DFT results

At the AM05 level, substitutional Li on the Ni site (Li_Ni) in cubic rubidium nickel fluoride (on 1 of 6 sublattice sites) (remark: doubtful: the moment doesn't fit the electron count, so bands are partly filled on this k-mesh) shows a total magnetic moment per cell of 1.549 μ_B and a maximum spin magnetic moment on a single atom of 1.562 μ_B. According to HSEsol, substitutional Cd on the In site (Cd_In) in InZr2N [P6_3/mmc] (on 1 of 8 sublattice sites) has a density of electronic states g(E) within roughly 0.4 eV on either side of the Fermi level of 0.320 states/eV per atom. At the PBEsol level, a neutral O interstitial in MoPd2Au2 [P-3m1] (35-atom cell) shows a density of electronic states g(E) within roughly 0.4 eV on either side of the Fermi level of 0.692 states/eV per atom. At the r2SCAN level, substitutional Au on the Co site (Au_Co) in Al4Ni3Co [P4/mmm] (on 1 of 8 sublattice sites) shows a substitution energy of 1.04 eV. According to GAM, a thin film exposing the (001) face of AlAgZr (thickness t ≈ 11 Å (ordered-cell indices), Hg substitution at the outermost Ag sites) has a density of electronic states g(E) within roughly 0.2 eV on either side of the Fermi level of 0.546 states/eV per atom. According to PBEsol+DMFT, SnPtNiLa2 [Pm] has a highest long-lived on-site d-electron moment in the paramagnetic (PM) phase of 0.076 μ_B, a largest equal-time local magnetic moment of any d shell of 1.002 μ_B and a quasiparticle mass enhancement factor m*/m_b of 1.128. At the rSCAN level, a free-standing 2D crystal of alpha-magnesium chloride [R-3m] (4L) shows an electron effective mass of 0.37 m₀. According to HSE06, substitutional Sn on the Ga site (Sn_Ga) in GaCuY2 [P4/mmm] (on 1 of 8 sublattice sites) has a density of electronic states g(E) within roughly 0.4 eV on either side of the Fermi level of 0.501 states/eV per atom. According to mBEEF, a (010)-oriented surface of Pb3SeTe2 [C2/c] (6.7 Å slab) (remark: doubtful: it includes the strain energy of another functional's geometry) has a surface energy σ of 0.46 J m-2. At the PBEsol level, a thin film exposing the (010) face of Sn2Ir2Ba (thickness t ≈ 12 Å (ordered-cell indices), Si substitution at the outermost Sn sites) shows a mean nearest-neighbor separation of 2.612 angstrom, a geometric thickness (center to center of the outermost atoms) of 9.376 angstrom and a d_NN between a substituted site and the rest of the film of 2.220 angstrom. According to BEEF-vdW, Ir4VNb3 [I4/mmm] (remark: doubtful: it includes the strain energy of another functional's geometry) has an energy relative to the composition-weighted average of NbIr and VIr in their P4/mmm forms of 21.47 meV/atom. According to LDA, a (010)-oriented surface of Ni2TiHf [P2_1/m] (5.9 Å slab) has a work function Φ of 4.26 eV. At the r²SCAN+SOC level, a (110)-oriented surface of InCu8 [I4/mmm] (11.0 Å slab) (remark: doubtful: it includes the strain energy of another functional's geometry) shows a surface energy σ of 1.80 J m-2. At the HSE06 level, a (11-20)-oriented surface of GaTi4C2As [P-6m2] (6.2 Å slab) (remark: doubtful: it includes the strain energy of another functional's geometry) shows a surface energy σ of 2.28 J m-2. At the PET-MAD-S 1.6 (machine-learned potential) level, a (110)-oriented surface of CdLi2Ge [Fm-3m] (4.5 Å slab) shows a surface energy σ of 0.52 J m-2. At the SG4 level, the (010) surface of Rh2B [Pnma] (5.7 Å film) shows a density of electronic states g(E) within roughly 0.2 eV on either side of the Fermi level of 1.127 states/eV per atom.